First-principles data

Ca2Si2AsP3 (C2) / G₀W₀@r2SCAN (with r2SCAN's spin-orbit coupling added) / computed smallest direct gap from G0W0 with spin-orbit coupling: 2.50 eV / computed energy difference between the lowest direct and fundamental quasiparticle gaps (G₀W₀ including spin–orbit coupling): 0.23 eV
CsZnScTe3 (cesium zinc scandium telluride) (Cmcm, #63) / G₀W₀@r2SCAN (with r2SCAN's spin-orbit coupling added) / computed smallest direct gap from G0W0 with spin-orbit coupling: 2.04 eV / computed energy difference between the lowest direct and fundamental quasiparticle gaps (G₀W₀ including spin–orbit coupling): 0.00 eV
Be2GeSiN4 (I-4, #82) / G₀W₀@r2SCAN (with r2SCAN's spin-orbit coupling added) / computed smallest direct gap from G0W0 with spin-orbit coupling: 5.50 eV / computed energy difference between the lowest direct and fundamental quasiparticle gaps (G₀W₀ including spin–orbit coupling): 0.11 eV
CdZn4Se4S (Imm2, #44) / G₀W₀@r2SCAN (with r2SCAN's spin-orbit coupling added) / computed smallest direct gap from G0W0 with spin-orbit coupling: 2.47 eV / computed energy difference between the lowest direct and fundamental quasiparticle gaps (G₀W₀ including spin–orbit coupling): 0.00 eV